Crystal	Symmetry	System	Functional	Result
gallium phosphide	No. 166	+1% (11-20) biaxial strain	GFN1-xTB (tight binding)	strain energy 1.950 meV per atom; mean in-plane stress (negative in compression) 1.309 GPa
YLuCl₆	-	two-dimensional crystal, biaxially strained in plane by +3%	r2SCAN	strain energy 7.764 meV per atom; mean in-plane stress (σxx + σyy)/2 (negative in compression) 0.793 N/m